| Compound | Space group | Method | Average interband contribution to Im(ε) in the 800–2500 nm range |
|---|---|---|---|
| β-tungsten monoboride | - | DFT-r2SCAN | 32 |
| trigonal La1 Ni2 Sc1 Si2 | #164 | DFT-r2SCAN | 19 |
| HfNiCuAl | P-3m1 | DFT-r2SCAN | 27 |
| hexagonal Al6 Hf2 Sc1 | #191 | DFT-r2SCAN | 23 |
| monoclinic Al1 Ge3 Sr3 | #12 | DFT-r2SCAN | 16 |
| tetragonal Au3 Cu2 Ti1 | #123 | DFT-r2SCAN | 40 |
| orthorhombic Ga1 Hf2 Zn1 | #38 | DFT-r2SCAN | 20 |
| tetragonal B2 Mo1 Ru5 Zr2 | #127 | DFT-r2SCAN | 22 |